Simulation summary

According to r2SCAN + Landauer transport, Ag at the Σ11 (332)[1-10] symmetric tilt grain boundary in bcc Mo (substituting for Mo, 4.3 solute atoms per nm²) (remark: this method missed its lab check on pure metals' clean boundaries; may not be converged) has an additional specific resistance due to the solute of 0.283 fΩ m², a RA of 1.20 fΩ m², a ⟨R⟩, average electron reflection probability of 59.1 % and a specific Landauer conductance (per unit area) of 0.4931 ×10¹⁵ S/m².
At the LAK + Landauer transport level, Ti substituting for Ni at the Σ5 (210)[001] symmetric tilt grain boundary in CsCl-type NiAl (5.45 solute atoms per nm²) (remark: the same calculation in r2SCAN missed its lab check on pure metals' clean boundaries; the solute changed the boundary's structure; may not be converged) shows an additional specific resistance due to the solute of 0.239 fΩ m², a RA of 1.09 fΩ m², a ⟨R⟩, average electron reflection probability of 52.5 % and a specific Landauer conductance (per unit area) of 0.4816 ×10¹⁵ S/m².
At the r2SCAN + Landauer transport level, manganese at a Σ5 coincidence-site-lattice symmetric tilt boundary in fcc Ir, (310) plane and [001] tilt axis (substituting for Ir, 1.07 solute atoms per nm²) (remark: this method missed its lab check on pure metals' clean boundaries; what a magnetic solute adds depends strongly on the functional; may not be converged) shows an additional specific resistance due to the solute of 0 fΩ m², a RA of 0.790 fΩ m², a ⟨R⟩, average electron reflection probability of 61.7 % and a specific Landauer conductance (per unit area) of 0.7820 ×10¹⁵ S/m².
According to PBEsol + spin-orbit coupling + Landauer transport, S at the [1-10]-tilt Σ3 (111) symmetric grain boundary in bcc W (interstitial, 1.44 solute atoms per nm²) (remark: the same calculation in r2SCAN missed its lab check on pure metals' clean boundaries; may not be converged) has an additional specific resistance due to the solute of -0.16 fΩ m², a RA of 1.29 fΩ m², a ⟨R⟩, average electron reflection probability of 50.4 % and a specific Landauer conductance (per unit area) of 0.3918 ×10¹⁵ S/m².
At the r2SCAN + Landauer transport level, zinc at the Σ13 (510) symmetric tilt boundary about the [001] axis in fcc copper (substituting for Cu, 1.02 solute atoms per nm²) (remark: this method missed its lab check on pure metals' clean boundaries; may not be converged) shows an additional specific resistance due to the solute of -0.005 fΩ m², a RA of 0.107 fΩ m², a ⟨R⟩, average electron reflection probability of 10.8 % and a specific Landauer conductance (per unit area) of 1.007 ×10¹⁵ S/m².